First-principles data

trigonal YSc₅N₆ (No. 164); PBE (remark: doubtful: it includes the strain energy of another functional's geometry); energy of formation: -2.1 eV per atom
TiVO4 (Cmmm); r2SCAN (remark: doubtful: it includes the strain energy of another functional's geometry); energy of formation: -2.9 eV per atom
trigonal YScInN₃ (No. 156), -3% uniaxial strain along [0001]; PBEsol (remark: without LO-TO splitting); top optical phonon: 593 cm⁻¹
monoclinic Ga₆Se₂Te₇ (No. 12); r²SCAN+D3(BJ); energy of formation: -0.3 eV per atom
trigonal Sr₂VSnS₆ (No. 164); PBE; net moment: 0.1 μB per atom
Al5P3Sb2 (R3m); MACE-MPA-0 (machine-learned potential); bulk modulus: 75 GPa
rhombohedral Mg₆ZnO₇ (No. 166); rigid-ion Morse (force field); volume: 9 Å³ per atom
trigonal Fe₆SnGe₂Si₃ (No. 156), +3.6% uniaxial strain along [0001]; PBEsol; mean transverse strain: -0.732 %